1. La3Te4O10Cl5 [P-1, #2]: r²SCAN calculated direct gap E_g,dir with spin-orbit coupling included 3.32 eV
2. Cu2TeI4 [I4/m]: r2SCAN+rVV10 calculated direct gap E_g,dir with spin-orbit coupling included 1.20 eV
3. Hf2Pd2GaSb [I-42d, #122]: r²SCAN calculated direct gap E_g,dir with spin-orbit coupling included 0.53 eV
4. Rb2Li2CeTe4 [C2/m, #12]: r2SCAN+rVV10 calculated direct gap E_g,dir with spin-orbit coupling included 0.61 eV
5. C12H12Cl4N2Pt [P-1, #2]: r2SCAN+rVV10 calculated direct gap E_g,dir with spin-orbit coupling included 0.84 eV
6. ZnHfCl6 [P-31c]: r2SCAN+rVV10 calculated direct gap E_g,dir with spin-orbit coupling included 4.14 eV
7. TiPtGa [Cm, #8]: r²SCAN calculated direct gap E_g,dir with spin-orbit coupling included 0.58 eV
8. Sr2BiGaTe5 [Cmc21]: r2SCAN+rVV10 calculated direct gap E_g,dir with spin-orbit coupling included 0.74 eV
9. ThMo6S8 [R-3, #148]: r²SCAN calculated direct gap E_g,dir with spin-orbit coupling included 1.18 eV
10. SrSbO2Br [Cmcm, #63]: r²SCAN calculated direct gap E_g,dir with spin-orbit coupling included 3.48 eV
11. RbTlCaBr4 [I4mm, #107]: r2SCAN+rVV10 calculated direct gap E_g,dir with spin-orbit coupling included 3.97 eV
12. K2CdI2F2 [I4/mmm, #139]: r2SCAN+rVV10 calculated direct gap E_g,dir with spin-orbit coupling included 2.82 eV